Formula & Symmetry & Method & Formation energy [eV/atom] & observed \\
\hline
LiScSi & F-43m & DFT-r2SCAN & -0.44 & - \\
Ge$_3$Te$_2$O$_{12}$ & P2$_1$/c, No. 14 & HSEsol & -1.32 & - \\
Bi12Se19 & P21/m & r2SCAN+rVV10 & -0.41 & - \\
hafnium nitride Hf$_6$N$_7$ & P$\bar{3}$m1, No. 164 & DFT-r2SCAN & -1.68 & - \\
LaGeSe$_3$ & P2$_1$/c, No. 14 & r2SCAN+rVV10 & -1.27 & - \\
potassium tantalum nitride KTaN$_2$ & Cmce, No. 64 & DFT-r2SCAN & -0.98 & - \\
Hf5Ge4 & Pnma & DFT-r2SCAN & -0.76 & - \\
copper niobium selenide CuNbSe$_2$ & P6$_3$mc, No. 186 & r2SCAN+rVV10 & -0.62 & - \\
CsBaRu2Ir2As4 & P-4m2 & DFT-r2SCAN & -0.71 & - \\
ZnSb$_2$F$_8$ & C2/m, No. 12 & r2SCAN+rVV10 & -2.52 & - \\
MgK$_2$SiS$_4$ & I$\bar{4}$2m, No. 121 & r2SCAN+rVV10 & -1.39 & - \\
Ag16Cd7SnSi8Se24S8 & Cm & HSEsol & -0.46 & - \\
Li10PbHg5Sn4Te20 & I222 & r2SCAN+rVV10 & -0.54 & - \\
Cs2WO(O2)F4 & P1 & r2SCAN+rVV10 & -2.59 & - \\
PtMnZn$_{37}$HgTe$_{40}$ & Pm, No. 6 & r2SCAN+rVV10 & -0.50 & - \\
Cd2Be5Te7 & I-4m2 & r2SCAN+rVV10 & -0.43 & - \\
lithium nickel aluminum bromide LiNiAlBr$_6$ & P312, No. 149 & DFT-r2SCAN & -1.14 & - \\
B$_9$C$_2$N$_9$ & R3m, No. 160 & DFT-r2SCAN & -1.12 & - \\
gadolinium lutetium aluminum oxide GdLuAl$_2$O$_6$ & Pmn2$_1$, No. 31 & DFT-r2SCAN & -3.59 & - \\
ReCl$_3$ (rhenium trichloride) & R$\bar{3}$m, No. 166 & r2SCAN+rVV10 & -0.92 & formation enthalpy -264 kJ/mol, or -0.684 eV/atom (298 K) \\
AlIn$_2$LiSb$_2$Te$_2$ & P$\bar{4}$m2, No. 115 & r2SCAN+rVV10 & -0.47 & - \\
ZnSbO$_3$F & Cm, No. 8 & r2SCAN+rVV10 & -1.89 & - \\
Ag4Zn2Br3Cl5 & P-43m & DFT-r2SCAN & -0.84 & - \\
SnZn$_{13}$Cd$_7$Mg$_7$Te$_{28}$ & C2, No. 5 & HSEsol & -0.64 & - \\